Computed values

## Cd2PtO4 (Pbam)
r2SCAN+rVV10 results
remark: doubtful: it includes the strain energy of another functional's geometry
formation energy: -1.11 eV/atom

## Ru3Ta2Zr (#123)
r2SCAN+SOC results
formation energy: -0.49 eV/atom

## InZr4MgC2 (#187)
DFT-PBEsol results
formation energy: -0.64 eV/atom

## SnGe4Pb (#156)
TPSS results
remark: doubtful: it includes the strain energy of another functional's geometry
formation energy: 0.16 eV/atom

## Pd2RbCs3Te2Se2 (#1)
vdW-DF3-opt2 results
formation energy: -0.87 eV/atom

## CdKCsS2 (#156)
DFT-PBEsol results
formation energy: -0.80 eV/atom

## Li2Ga2Se3Te (C2)
hybrid DFT (HSE06) results
formation energy: -0.96 eV/atom

## PbBa2F6 (#71)
r2SCAN+rVV10 results
formation energy: -3.67 eV/atom

## Pt4La4SbP3 (#44)
DFT (r2SCAN) results
formation energy: -1.48 eV/atom

## SnBrI3 (#4)
r2SCAN+D3(BJ) results
formation energy: -0.77 eV/atom

## ordered Zr1.5Ti0.5N (#38)
PET-MAD-S 1.6 (machine-learned potential) results
formation energy: -1.41 eV/atom

## B2 SrTe
DFT (LDA) results
remark: doubtful: it includes the strain energy of another functional's geometry
formation energy: -1.55 eV/atom

## chalcopyrite CdSiSb2
DFT (r2SCAN) results
formation energy: 0.02 eV/atom

## Ta2WNbSi4 (#25)
BEEF-vdW results
remark: doubtful: it includes the strain energy of another functional's geometry
formation energy: -0.21 eV/atom

## Ga3RuMg2 (#166)
WC results
formation energy: -0.31 eV/atom

## CuZn2As2O8 (P-1)
r2SCAN+rVV10 results
remark: doubtful: it includes the strain energy of another functional's geometry
formation energy: -1.44 eV/atom